Computed values

Formula & Symmetry & System & Theory & Remark & Result \\
\hline
Sr4ZnCdPb4O2S12 & P-4 & - & HSE12s & - & theoretical band gap 2.09 eV \\
As1 Na3 S4 & I$\bar{4}$3m & - & PET-MAD-S 1.6 (machine-learned potential) & - & formation energy -0.95 eV per atom \\
ordered MgGeP$_{1.5}$As$_{0.5}$ & Pm & - & r²SCAN & - & formation energy -0.31 eV per atom \\
Sn1 Te4 Y4 & C2/m & - & r²SCAN & - & shortest distance from Y to its first shell of neighbours 3.058 Å; longest distance from Y to its first shell of neighbours 3.147 Å \\
ScTa6Nb2 & P-3m1 & -1% uniaxial strain along [11-20] & GGA-PBEsol & - & volume 18.0 Å³ per atom \\
Al6 Ir2 Nb1 & Fmmm & - & MACE-MPA-0 (machine-learned potential) & - & formation energy -0.53 eV per atom \\
As1 In3 N2 & I$\bar{4}$m2 & - & r²SCAN & - & lowest optical phonon at the zone centre (negative if imaginary) 63.18 cm⁻¹ \\
Al2 O6 Sr1 Zr1 & P4/mmm & - & GGA-PBEsol & - & electron effective mass 0.60 electron masses \\
Na2 O3 Pt1 & C2/m & - & GGA-PBEsol & - & mean distance from the Pt site to its 6 nearest neighbours 2.056 Å \\
SmAuO3 & Pm-3m & - & GGA-PBEsol & - & density 9.838 g/cm³; mean distance to the nearest neighbour 2.196 Å; lattice constant a 4.056 Å; mean distance from the Au site to its 6 nearest neighbours 2.028 Å \\
VRuCoCd & P4mm & - & HSE & doubtful & mean Fermi velocity 6.728 10⁵ m/s \\
Cu6 Pt1 & R$\bar{3}$ & - & GGA-PBEsol & - & density of states within about 0.2 eV of the Fermi level 0.314 states/eV per atom; shear modulus (Hill average) 57.25 GPa; Young's modulus (Hill average) 155.6 GPa; elastic constant C11 284.6 GPa; elastic constant C12 144.3 GPa; elastic constant C13 122.8 GPa \\
Pb2ZnGe2O7 & P-421m & - & r²SCAN & - & formation energy -1.67 eV per atom \\
Co1 Mg1 Ni3 O8 & R$\bar{3}$m & +3% (11$\bar{2}$0) biaxial strain & r²SCAN & - & lattice constant a 5.678 Å; lattice constant c 14.96 Å; density 4.722 g/cm³; mean distance to the nearest neighbour 1.898 Å; shortest distance from Mg to its first shell of neighbours 2.165 Å; longest distance from Mg to its first shell of neighbours 2.211 Å \\
Ba3 Ir1 O6 & C2/m & - & mBEEF & - & largest spin moment on one atom 1.582 μB \\
Al1 Fe1 Mn2 V2 & Cmcm & - & GGA-PBEsol & - & density of states within about 0.4 eV of the Fermi level 1.195 states/eV per atom; spin polarisation near the Fermi level 25.93 %; shear modulus (Hill average) 88.89 GPa; Young's modulus (Hill average) 234.2 GPa; largest spin moment on one atom 1.469 μB; Poisson's ratio (Hill average) 0.318 \\